C16H22Cl2N2O6PdS2 (space group P-1) was studied in r2SCAN+rVV10, where its electron effective mass for density of states calculations equals 12 m_e, its conduction band effective density of states Nc at room temperature equals 1.1e+21 cm^-3, its energy of the next conduction band above the lowest one equals 0.00 eV, its hole effective mass equals 26 m_e, its hole DOS effective mass equals 11 m_e and its Nv at room temperature equals 9.2e+20 cm^-3. Within r2SCAN+U+rVV10, KTiBr4 (space group P-1) is found to have an electron effective mass for density of states calculations of 17 m_e, a conduction band effective density of states Nc at room temperature of 1.7e+21 cm^-3, an energy difference from the first conduction band to the next with the same spin of 0.00 eV, a hole effective mass of 3.0 m_e, a hole DOS effective mass of 5.5 m_e and a Nv at room temperature of 3.2e+20 cm^-3. Na2RhF8 (space group C2/m) was studied in r2SCAN meta-GGA, where its electron effective mass for density of states calculations equals 29 m_e, its conduction band effective density of states Nc at room temperature equals 3.9e+21 cm^-3, its energy difference from the first conduction band to the next with the same spin equals 0.00 eV, its hole DOS effective mass equals 28 m_e, its Nv at room temperature equals 3.6e+21 cm^-3 and its E(VB) − E(VB−1) in the spin channel of the valence-band maximum equals 0.29 eV. Rb2CeSb2O6 (space group C2/m) was studied in r2SCAN+rVV10, where its electron effective mass for density of states calculations equals 45 m_e, its conduction band effective density of states Nc at room temperature equals 7.6e+21 cm^-3, its energy of the next conduction band above the lowest one equals 0.17 eV, its hole effective mass equals 2.3 m_e, its hole DOS effective mass equals 4.7 m_e and its Nv at room temperature equals 2.5e+20 cm^-3. Ag2MnGeS4 (space group I-4) was studied in r2SCAN meta-GGA, where its electron effective mass for density of states calculations equals 0.30 m_e, its conduction band effective density of states Nc at room temperature equals 4e+18 cm^-3, its energy difference from the first conduction band to the next with the same spin equals 0.41 eV, its hole effective mass equals 2.9 m_e, its hole DOS effective mass equals 6.9 m_e and its Nv at room temperature equals 4.6e+20 cm^-3. Within r2SCAN+rVV10, C7H6ClNO2 (space group P-1) is found to have an electron effective mass for density of states calculations of 9.4 m_e, a conduction band effective density of states Nc at room temperature of 7.2e+20 cm^-3, an energy of the next conduction band above the lowest one of 0.00 eV, a hole effective mass of 9.0 m_e, a hole DOS effective mass of 6.9 m_e and a Nv at room temperature of 4.6e+20 cm^-3. Ag2HgGeTe2S2 (space group C2) was studied in r2SCAN+rVV10, where its electron effective mass for density of states calculations equals 0.11 m_e, its conduction band effective density of states Nc at room temperature equals 9.3e+17 cm^-3, its energy of the next conduction band above the lowest one equals 1.64 eV, its hole effective mass equals 0.92 m_e, its hole DOS effective mass equals 2.4 m_e and its Nv at room temperature equals 9.3e+19 cm^-3. KNiAsCl6 (space group P312) was studied in r2SCAN+U+rVV10, where its electron effective mass for density of states calculations equals 12 m_e, its conduction band effective density of states Nc at room temperature equals 1.1e+21 cm^-3, its energy difference from the first conduction band to the next with the same spin equals 0.01 eV, its absolute energy difference between the majority- and minority-spin conduction band edges equals 0.82 eV, its hole effective mass equals 11 m_e and its hole DOS effective mass equals 10 m_e. Within r2SCAN+rVV10, GeSbTe3 (space group R-3) is found to have an electron effective mass for density of states calculations of 0.12 m_e, a conduction band effective density of states Nc at room temperature of 1.1e+18 cm^-3, an energy of the next conduction band above the lowest one of 0.81 eV, a hole effective mass of 0.45 m_e, a hole DOS effective mass of 1.8 m_e and a Nv at room temperature of 6.3e+19 cm^-3. Within r2SCAN+rVV10, C10H8Br2CuN2 (space group C2/c) is found to have an electron effective mass for density of states calculations of 9.9 m_e, a conduction band effective density of states Nc at room temperature of 7.8e+20 cm^-3, an energy difference from the first conduction band to the next with the same spin of 0.00 eV, an absolute energy difference between the majority- and minority-spin conduction band edges of 0.55 eV, a hole effective mass of 5.3 m_e and a hole DOS effective mass of 4.1 m_e. Within r2SCAN+U, MgMnSc2O6 (space group R-3) is found to have an electron effective mass for density of states calculations of 9.7 m_e, a conduction band effective density of states Nc at room temperature of 7.5e+20 cm^-3, an energy difference from the first conduction band to the next with the same spin of 0.00 eV, an absolute energy difference between the majority- and minority-spin conduction band edges of 0.57 eV, a hole effective mass of 3.2 m_e and a hole DOS effective mass of 3.6 m_e. Within r2SCAN+U, InUBr5 (space group C2/c) is found to have an electron effective mass for density of states calculations of 19 m_e, a conduction band effective density of states Nc at room temperature of 2e+21 cm^-3, an energy difference from the first conduction band to the next with the same spin of 0.22 eV, a hole effective mass of 2.2 m_e, a hole DOS effective mass of 2.6 m_e and a Nv at room temperature of 1.1e+20 cm^-3. Within r2SCAN+rVV10, Cs2NbI5Br (space group I4mm) is found to have an electron effective mass for density of states calculations of 2.0 m_e, a conduction band effective density of states Nc at room temperature of 7.3e+19 cm^-3, an energy difference from the first conduction band to the next with the same spin of 0.07 eV, a hole effective mass of 7.5 m_e, a hole DOS effective mass of 5.5 m_e and a Nv at room temperature of 3.3e+20 cm^-3. C7H6N2S3 (space group P21/c) was studied in r2SCAN+rVV10, where its electron effective mass for density of states calculations equals 8.5 m_e, its conduction band effective density of states Nc at room temperature equals 6.2e+20 cm^-3, its energy of the next conduction band above the lowest one equals 0.00 eV, its hole effective mass equals 1.7 m_e, its hole DOS effective mass equals 2.1 m_e and its Nv at room temperature equals 7.7e+19 cm^-3. Within r2SCAN meta-GGA, Cs3HSe2O8 (space group C2/m) is found to have an electron effective mass for density of states calculations of 0.56 m_e, a conduction band effective density of states Nc at room temperature of 1.1e+19 cm^-3, an energy of the next conduction band above the lowest one of 0.87 eV, a hole effective mass of 12 m_e, a hole DOS effective mass of 17 m_e and a Nv at room temperature of 1.7e+21 cm^-3. Within r2SCAN+rVV10, In5As3Se3 (space group Pmm2) is found to have an electron effective mass for density of states calculations of 0.079 m_e, a conduction band effective density of states Nc at room temperature of 5.6e+17 cm^-3, an energy of the next conduction band above the lowest one of 1.41 eV, a hole effective mass of 1.0 m_e, a hole DOS effective mass of 2.1 m_e and a Nv at room temperature of 7.6e+19 cm^-3.